{"compound": "MgV3N", "space_group": "Pm-3m", "method": "HSE06", "remark": "doubtful: it includes the strain energy of another functional's geometry", "formation energy [eV/atom]": -0.3}
{"compound": "monoclinic La2Ba2O2Se3", "space_group": "C2/m", "method": "HSE06", "formation energy [eV/atom]": -2.7}
{"compound": "tetragonal TaAs (tantalum arsenide)", "space_group": "I4_1md", "method": "r2SCAN+SOC", "remark": "doubtful: it includes the strain energy of another functional's geometry", "formation energy [eV/atom]": -0.6}
{"compound": "hexagonal Ca-Pt-Al compound CaPtAl", "space_group": "P-62m", "method": "HSE06", "formation energy [eV/atom]": -1.0}
{"compound": "Hf2TeSe3", "space_group": "Cm", "method": "r2SCAN+D3(BJ)", "formation energy [eV/atom]": -1.4}
{"compound": "Rb3SbTe3", "space_group": "R3m", "method": "HSE06", "formation energy [eV/atom]": -0.9}
{"compound": "Eu4O4SeS", "space_group": "C2/m", "method": "SevenNet-l3i5 (machine-learned potential)", "formation energy [eV/atom]": -2.4}
{"compound": "tetragonal Hf-Zr-Rh compound Hf3ZrRh2", "space_group": "P4/mmm", "method": "LDA", "remark": "doubtful: it includes the strain energy of another functional's geometry", "formation energy [eV/atom]": -0.6}
{"compound": "rhombohedral Al4CdP4Se", "space_group": "R3m", "method": "WC", "remark": "doubtful: it includes the strain energy of another functional's geometry", "formation energy [eV/atom]": -0.6}
{"compound": "tetragonal Sc-Au-Li-Cu compound Sc4Au6LiCu", "space_group": "I4mm", "method": "SevenNet-0 (machine-learned potential)", "formation energy [eV/atom]": -0.7}
{"compound": "tetragonal InSr2O3H", "space_group": "I4mm", "method": "LDA", "remark": "doubtful: it includes the strain energy of another functional's geometry", "formation energy [eV/atom]": -2.2}
{"compound": "monoclinic Al6InP4Sb3", "space_group": "Cm", "method": "PBEsol", "formation energy [eV/atom]": -0.3}